At the r2SCAN with HSE06 band edges level, antisite Pd on the La sublattice (Pd(La)) in LaPdSbO6 [P312, #149] shows a no. of unpaired electrons for defect charge +3 of 0.00, a no. of unpaired electrons for defect charge +1 of 0.00, a no. of unpaired electrons for defect charge 0 of 1, a no. of unpaired electrons for defect charge -1 of 2, a no. of unpaired electrons for defect charge -2 of 1 and a no. of unpaired electrons for defect charge -3 of 0.00.
According to r2SCAN+rVV10 with HSE06 band edges, a N substitutional on Sb (N(Sb)) in Ca2AuSb [Fm-3m, #225] (in the growth that favours it most) has a formation energy in the +2 charge state with the Fermi level at the valence band maximum of 2.79 eV, a formation energy in the +1 charge state with the Fermi level at the valence band maximum of 2.51 eV, a formation energy in the 0 charge state with the Fermi level at the valence band maximum of 2.38 eV, a formation energy in the -1 charge state with the Fermi level at the valence band maximum of 2.55 eV and a formation energy in the -4 charge state with the Fermi level at the valence band maximum of 3.91 eV.